Calculated properties

compound; symmetry; case; functional; shear modulus [GPa]; Young's modulus [GPa]; experiment
rutile-type zirconia; #136; -; r2SCAN; 99; 257; "ZrO2 (baddeleyite, P21/c): shear modulus = 97 GPa; ZrO2 (phase not stated): Young's modulus = 210 GPa (approximate)"
rhombohedral Zr8C5; #166; without spin polarization; r2SCAN; 101; 250; -
post-perovskite IrNaO3; -; -; r2SCAN; 57; 147; -
Er3ScS6; P21/m; -; r2SCAN+rVV10; 43; 111; -
tetragonal Hf4CN; #109; -; r2SCAN+rVV10; 107; 271; -
tetragonal Pd5Fe2; #139; -; r2SCAN; 63; 169; -
trigonal Ir2Ra4O9; #164; -; r2SCAN; 49; 123; -
YCo3Ga2; P6/mmm; -; r2SCAN; 59; 154; -
Ta6C3N; R3; -; r2SCAN; 141; 365; -
tetragonal BeLi2SiS4; #82; -; r2SCAN+rVV10; 28; 72; -
triclinic Ag5Cl7; #2; -; r2SCAN+rVV10; 11; 31; -
triclinic PbLi3KO4; #2; -; r2SCAN; 37; 93; -